{"formula": "monoclinic Sc₄SiO₈", "sg": "C2/m", "xc": "r2SCAN", "theoretical smallest direct gap [eV]": 4.159}
{"formula": "orthorhombic GeSiO₄", "sg": "C222₁", "case": "(010) in-plane biaxial strain of +1.5%", "xc": "HSE06@PBE", "theoretical smallest direct gap [eV]": 6.312}
{"formula": "InSbSe2", "sg": "R3m", "xc": "HSE06", "theoretical smallest direct gap [eV]": 0.527, "hole mass (harmonic mean over directions) [m_e]": 0.177}
{"formula": "GaScO3", "sg": "R3m", "xc": "PBEsol", "theoretical smallest direct gap [eV]": 2.062}